amorphous In-Ga-Zn oxide (In:Ga:Zn = 2:3:1), Zn atom (bonded to 4 O; 3.26 Å from the defect) at an O vacancy holding one H (charge +1; as H on metal; the missing O was bonded to 2 Ga and 1 Zn; nearest metals Ga at 1.7 Å, Ga at 1.7 Å, Zn at 2.6 Å, Ga at 3.5 Å and Zn at 3.5 Å) by r2SCAN (remark: not checked against measurements; a learned potential made the glass; includes a lasting rearrangement of the glass; without the cell's charged background, about 0.2 eV higher per unit of positive charge; with the core hole its sign may differ) -> ΔEB(Zn 1s, initial state) with respect to the pristine-film Zn average 0.03 eV, ΔEB(Zn 1s, initial state) with respect to the same site in the defect-free cell 0.05 eV
amorphous In-Ga mixed oxide with a molar In-to-Ga ratio of 2:1, O atom (bonded to 3 In; 3.08 Å from the defect) at interstitial H (charge -1; as H on metal; nearest metals Ga at 1.7 Å, In at 1.9 Å, Ga at 3.0 Å, In at 3.2 Å and In at 3.4 Å) by r2SCAN (remark: not checked against measurements; a learned potential made the glass; the structure isn't a minimum in HSE06; usually not the lowest form at this charge; without the cell's charged background, about 0.2 eV higher per unit of positive charge; with the core hole its sign may differ) -> ΔEB(O 1s, initial state) with respect to the pristine-film O average -0.27 eV, ΔEB(O 1s, initial state) with respect to the same site in the defect-free cell -0.03 eV
MgO, point defect Va_Mg, M_tot = 3 μ_B at q = +1, M_tot = 2 μ_B at q = 0 by HSE06 (remark: such values missed their lab check) -> 1D effective phonon energy ħΩ, charge +1, +1/0 CCD 49 meV, ΔE_rel at q = 0, initial geometry q = +1 0.97 eV, Huang–Rhys factor S for relaxation in charge state 0 from the geometry of charge state +1 14, 1D effective phonon energy ħΩ, charge 0, +1/0 CCD 59 meV, emission FWHM at 0 K for electron capture in charge state +1 0.55 eV
amorphous indium gallium zinc oxide with an atomic ratio of In:Ga:Zn = 1:3:6, O atom (neighbours Ga at 1.84 Å (which has 4 O), Zn at 1.96 Å (4 O), In at 2.16 Å (5 O)), quenched, defect-free, sample ID 7, 1 eV broadening applied, energy calibrant: measured ZnO peak by r²SCAN with a full core hole (remark: such values missed their lab check; a learned potential made the glass) -> E_onset (O K-edge, σ = 0.25 Mb) 531.94 eV, centroid energy of the O K-edge absorption spectrum between 528 and 548 eV 538.25 eV, oxygen K-edge absorption peak energy (1st of 2 peaks) 533.9 eV, O K-edge XAS peak position (peak 2 of 2) 536.6 eV
amorphous InGaZnO4 (cooled at 3 K/ps), defect-free by LAK on r²SCAN geometries (remark: such values missed their lab check; a learned potential made the glass) -> highest average absolute ⁶⁷Zn quadrupole coupling constant C_Q of 8 quenched models 24.5 MHz, 1σ inter-sample scatter of the mean ⁶⁷Zn NQCC magnitude, C_Q, over 8 quenched models 1.1 MHz, mean size of the quadrupole coupling C_Q of ⁷¹Ga, mean over 8 quenched samples 15.9 MHz, mean size of the quadrupole coupling C_Q of ⁷¹Ga, lowest of 8 quenched samples 14.6 MHz, mean size of the quadrupole coupling C_Q of ⁷¹Ga, highest of 8 quenched samples 17.6 MHz, 1σ spread in mean magnitude of C_Q for ⁷¹Ga between 8 independently quenched samples 0.9 MHz
sapphire (Al2O3), point defect Nb_Al, charge -1, spin 3/2, about C3 symmetry, nucleus: Al with 6 O at 1.79 to 2.01 Å, 3.24 Å from the atom with the most spin, mean of 3 alike by PBEsol on HSE06 geometries (remark: the isotropic part lacks core polarization) -> isotropic ²⁷Al HFCC 5.68 MHz, b(²⁷Al) = (A∥ − A_iso)/2 0.49 MHz
amorphous In-Ga-Zn oxide (In:Ga:Zn = 1:3:2), Zn atom (bonded to 4 O; 2.48 Å from the defect) at interstitial H (charge +1; as a hydroxyl; nearest metals Zn at 2.5 Å, Zn at 2.5 Å, In at 2.6 Å, In at 2.7 Å and In at 2.8 Å) by r2SCAN (remark: not checked against measurements; a learned potential made the glass; without the cell's charged background, about 0.2 eV higher per unit of positive charge; with the core hole its sign may differ) -> ΔEB(Zn 1s, initial state) with respect to the pristine-film Zn average 0.11 eV, ΔEB(Zn 1s, initial state) with respect to the same site in the defect-free cell 0.50 eV
reaction Co(acac)3* → Co(CH3C(O)CHC(CH2)O)(acac)2* + H* on Si-terminated CoSi2(111) precovered with 16.1 Si per nm², 1.49 nm² cell, acac: acetylacetonate by r²SCAN+rVV10//rev-vdW-DF2 (remark: the same calculation in rev-vdW-DF2 missed its lab check on clean surfaces' barriers) -> activation energy (Ea) relative to the adsorbed reactant state 2.28 eV, transition-state energy relative to the gas-phase reactant 0.00 eV
amorphous Ga-Zn mixed oxide with a molar Ga-to-Zn ratio of 1:1, O atom (neighbours Ga at 1.88 Å (which has 4 O), Zn at 2.01 Å (4 O), Zn at 2.04 Å (4 O), Zn at 2.07 Å (4 O); 3.14 Å from the defect) at an O vacancy (charge +2; the missing O was bonded to 2 Ga and 1 Zn; nearest metals Ga at 3.0 Å, Zn at 3.0 Å, Ga at 3.0 Å, Ga at 3.0 Å and Ga at 3.7 Å) by r²SCAN with a full core hole (remark: such values missed their lab check; a learned potential made the glass; includes a lasting rearrangement of the glass) -> chemical shift of the O K absorption edge onset vs. the same atom with the defect absent 0.91 eV, O K-edge XAS centroid shift vs. the same atom in the defect-free structure 0.05 eV
Ga segregated to the Σ3(110) twist grain boundary of bcc Mo, area per solute atom of 0.84 nm² by PBEsol (remark: the same calculation in r2SCAN missed its lab check) -> E_seg at the most favorable segregation site, relative to a substitutional site in bulk Mo (negative if bound) -0.09 eV
amorphous In-Zn mixed oxide with a molar In-to-Zn ratio of 1:5, O atom (bonded to 4 Zn; 3.33 Å from the defect) at an O vacancy (charge +2; the missing O was bonded to 4 Zn; nearest metals Zn at 2.0 Å, Zn at 2.1 Å, Zn at 2.3 Å, Zn at 2.5 Å and Zn at 3.3 Å) by HSE06 on r²SCAN geometries (remark: such values missed their lab check; a learned potential made the glass; includes a lasting rearrangement of the glass; the sign means little, as η is near 1) -> nuclear quadrupole coupling constant C_Q of ¹⁷O -3.01 MHz
A-La2O3, Y_La-Ge_La complex, charge -3, atom: O with 4 La at 2.37 to 3.26 Å and 1 Y at 2.38 Å, 2.4 Å from the defect by PBEsol ΔSCF on r²SCAN geometries (remark: such values missed their lab check) -> O 1s XPS chemical shift vs. the equivalent site in the defect-free crystal -0.49 eV, O 1s BE shift referenced to the mean over O sites in the pristine host -0.75 eV
interstitial H near the interface of amorphous La2O3 on amorphous HfO2, 6.3 Å into the amorphous La2O3 from interface 2, bonded to 1 O at charge +1, bonded to 4 La at charge -1 by HSE06 (remark: one site in one model) -> net spin moment, q = +1 0.00 μB, H–O bond length, the shortest bond of the H atom, in charge state +1 0.967 angstrom, atomic charge of H in the intrinsic atomic orbital basis, charge state +1 0.35 e
the aqueous equilibrium [Ru(SO4)(H2O)5] ⇌ [Ru(SO4)(OH)(H2O)4]⁻ + H⁺, ligand, in any protonation state: sulfate by PBE0-D3(BJ)/SMD//B3LYP-D4 with no outer waters and a literature proton hydration energy (remark: the same calculation in ωB97M-V/SMD missed its lab check; the method's mean absolute error on like measurements is 4.1 log units; a structure keeps a stray imaginary mode) -> −log₁₀ Ka (T = 25 °C) 13.9
reactant complex of the gas-phase ligand exchange Ni(acac)2 + Si2H6 → NiH(acac) + CH3C(O)CHC(CH3)OSiH2SiH3, triplet; acac: acetylacetonate by PW6B95-D3(BJ)//ωB97X-D3(BJ) (remark: not checked against measurements; a ground state's spin is unsure) -> H − H(separated reactants) at 298 K -25.4 kJ mol⁻¹
O vacancy with added N near the SiO2/Si(001) interface (model 2), 0.8 angstroms inside the silicon from interface 1 by HSE06 (remark: one site in one model; its depth differs with its charge; this method missed its lab check) -> isotropic Si-29 hyperfine coupling constant of the atom with the largest spin density, charge state 0 -550.9 MHz
Mo3Al [Pm-3n, No. 223], point defect Cu_Al, element-rich limits at μi = μi(pure element) or where a vacancy formation energy reaches zero, other compounds neglected by PBEsol on r²SCAN geometries (remark: not checked against measurements) -> heat of solution of bulk copper at the Mo-rich limit 0.38 eV, heat of solution of bulk copper at the Al-rich limit 1.34 eV
β-Si3N4(0001) with 6.0 NH2 and 6.0 NH per nm², band of the N-H stretch of weakly hydrogen-bonded NH bonded to two Si (one mode per cell) at the reacting site after the step N-H* + Ru(EtCp)(dmpd) → N-Ru(EtCp)* + Hdmpd (dmpd = 2,4-dimethylpentadienyl), 1.5 nm² cell by r²SCAN+rVV10 (remark: such values missed their lab check in r2SCAN+rVV10; the product may have lower forms) -> harmonic normal-mode frequency 3402 1/cm, harmonic frequency with H replaced by D 2485 1/cm
hydroxylated bixbyite In2O3(111), with 3.4 bridging OH per nm², N atom (in C8H25HfN4; bonded to 2 C and Hf, and to In of the surface) of reacted Hf(NMe2)4 (turned into C8H25HfN4 (with H from the slab, on In and O)), coverage 0.56 per nm² by r²SCAN ΔSCF on r²SCAN+rVV10 geometries (remark: its lab check passed, but had no case like this; other products may be lower) -> N 1s core ionization energy (relative to the vacuum level of the surface with no adsorbate, calibrated using one experimental peak) 402.09 eV
InP, point defect Pd_In, M_tot = 2 μ_B at q = -1, M_tot = 1 μ_B at q = -2 by DD-r²SCAN (remark: the spin is unsure; such barriers missed their lab check, and real ones can be far lower) -> nonradiative electron capture barrier in the Marcus approximation, charge state -1 before capture 0.00 eV, Marcus-theory energy barrier to hole capture, initial charge -2 1.93 eV
reaction SiCl* → Cl* + Si* on Si-terminated NbSi2(10-12) precovered with 3.9 N per nm², lateral cell area: 1.53 nm² by rev-vdW-DF2 (remark: this method missed its lab check on clean surfaces' barriers; the surface itself rearranges; the layer rearranges into a lower form than its reference; the layer has a lower arrangement that the search missed; the search may have missed a lower arrangement of the layer) -> Ea of the reverse step, with the products adsorbed apart as the reference 0.40 eV
Sn_4 cluster on monolayer MoSe2, most favorable adsorption geometry found, cluster unreacted with the surface by HSE06+D3(BJ)//r²SCAN+rVV10 (remark: the same calculation in r2SCAN+rVV10 missed its lab check; a much lower form may have been missed; the heaped form may be barely stable, or a saddle; the flat form isn't level) -> Eb/n relative to isolated adatoms (positive = attractive) 1.35 eV, E_bind per atom, free-atom reference (positive = stable) 2.68 eV, fragmentation energy into adsorbed clusters of 2 and 2 atoms 2.15 eV
a free-standing (100) film of 8 cation layers cut from tetragonal (P42/nmc) Hf0.5Zr0.5O2, indexed on a 3.6 × 3.6 × 5.2 Å cell, Hf and Zr in alternate planes, with 3 × (O added as a peroxide) on each face per 37 Å² cell by r²SCAN+rVV10 (remark: not checked against measurements; it may have no barrier to the lower form; only metastable) -> expansion (+) or contraction (−) of the 1–2 cation layer spacing relative to bulk (numbering starts at the face with the higher vacuum level) -7.7 %, expansion (+) or contraction (−) of the 2–3 cation layer spacing relative to bulk (numbering starts at the face with the higher vacuum level) 5.3 %, expansion (+) or contraction (−) of the 3–4 cation layer spacing relative to bulk (numbering starts at the face with the higher vacuum level) 0.3 %, expansion (+) or contraction (−) of the 4–5 cation layer spacing relative to bulk (numbering starts at the face with the higher vacuum level) -1.2 %, expansion (+) or contraction (−) of the 5–6 cation layer spacing relative to bulk (numbering starts at the face with the higher vacuum level) 2.2 %, expansion (+) or contraction (−) of the 6–7 cation layer spacing relative to bulk (numbering starts at the face with the higher vacuum level) 1.2 %
a single Sb adatom on bare tetragonal W2N(001), of the β-Mo2N type by RPBE (remark: not checked against measurements; the surface is metastable, as it has a lower form) -> adatom adsorption energy E_ads (gas-phase atom as zero, negative if bound) -4.188 eV
a shorted capacitor of polar (Pca21) ZrO2 (001) between W(110) electrodes, 8 cation planes thick, bcc W strained to fit the film, abrupt single-domain model, polarization counted from cubic fluorite, with 1/2 O removed and 1/2 N added for each outermost cation at its top interface, polarized toward the top interface by r²SCAN+rVV10 (remark: not checked against measurements) -> out-of-plane electric field E_film (negative if opposed to the polarization P) -1.1 MV/cm
Si3Ge in the P-4m2 structure with 1.04% substitution of Si by P (dopant density 3.8×10²⁰ cm⁻³), ordered alloy, neutral-dopant supercell, site adjacent to 4 Si atoms, cell held at the pristine r2SCAN lattice, -42m point symmetry at the site, spin-orbit coupling omitted by LAK on r²SCAN geometries (remark: the same calculation in HSE06 missed its lab check; another form is close in energy, and other methods may prefer it) -> computed electron-induced band gap change in the pristine host (jellium model, equal carrier density) 0.003 eV
second transition state in the aqueous cleavage of the Ga-N bond of Ga(NH2)2(NH3)-NHGa(NH2)2(NH3) (a cluster model of GaN) by H2O2 (keeping its O-O bond), 3 further explicit waters, etchant at 1 mol/L, a path on which the metal first binds the new group; at this point: Ga-N breaks by B3LYP-D4/C-PCM -> Ga-N bond distance (bond to the leaving group) 2.980 angstrom, imaginary frequency magnitude 109 1/cm
amorphous In-Zn mixed oxide with a molar In-to-Zn ratio of 1:3, Zn atom (bonded to 4 O; 3.91 Å from the defect) at interstitial H (charge +1; as a hydroxyl; nearest metals Zn at 2.3 Å, Zn at 2.4 Å, In at 2.7 Å, Zn at 2.9 Å and Zn at 3.2 Å) by LAK on r²SCAN geometries (remark: such values missed their lab check; a learned potential made the glass; includes a lasting rearrangement of the glass) -> ⁶⁷Zn NQCC (C_Q) 17.3 MHz
baddeleyite (ZrO2), point defect C_O, O site with CN = 3, q = -2, defect conc. 1E20/cm3, excl. free-carrier scattering by PBEsol (partly with r²SCAN force constants) + T-matrix and Boltzmann transport (remark: the same calculation in r2SCAN missed its lab check on dopants that give free carriers; the defect's scattering is probably a little low; the host's anharmonic force constants fit less well than usual) -> ⟨τph-def⁻¹⟩ at 1.5 THz 2.8 ns⁻¹, ⟨τph-def⁻¹⟩ at 2 THz 11 ns⁻¹, ⟨τph-def⁻¹⟩ at 3 THz 83 ns⁻¹, ⟨τph-def⁻¹⟩ at 4 THz 85 ns⁻¹, ⟨τph-def⁻¹⟩ at 6 THz 66 ns⁻¹, ⟨τph-def⁻¹⟩ at 8 THz 83 ns⁻¹
Pt substituted at the Ru position in non-crystalline Ru72B28, avg. over sites by RPBE on r²SCAN geometries (remark: not checked against measurements; a learned potential made the glass; some hops differ from the host atom's; sites were chosen for an easy hop of the host's atom) -> Eb(solute–V_Ru), neighbouring pair, positive for attraction 0.31 eV
the reaction Al(acac)I* → Al(acac)* + I* on Al-terminated Ni2Al3(10-11), acac: acetylacetonate by harmonic transition-state theory on RPBE//rev-vdW-DF2 (remark: the saddle is mainly another motion than the bond's breaking) -> log10 of the rate constant of the forward reaction in s⁻¹ at 200 °C 8.6, log10 of the rate constant of the forward reaction in s⁻¹ at 300 °C 9.3, log10 of the rate constant of the forward reaction in s⁻¹ at 400 °C 9.9, log₁₀(k_−1/s⁻¹), reverse step, per site with θ = 1 for each reacting adsorbate, T = 300 °C 8.0
the gas-phase ligand exchange Ti(CH3)2Br2 + Al(CH3)3 → Ti(CH3)3Br + Al(CH3)2Br by collision-limit rate theory on r²SCAN-D4//ωB97X-D3(BJ) (remark: not checked against measurements; no saddle was found, and the real rate may be far lower) -> decadic logarithm of an upper limit on the reaction rate constant in cm³ per molecule per second at 100 °C in the high-pressure limit -11.8, decadic logarithm of an upper limit on the reaction rate constant in cm³ per molecule per second at 200 °C in the high-pressure limit -11.1, decadic logarithm of an upper limit on the reaction rate constant in cm³ per molecule per second at 300 °C in the high-pressure limit -10.7, decadic logarithm of an upper limit on the reaction rate constant in cm³ per molecule per second at 400 °C in the high-pressure limit -10.4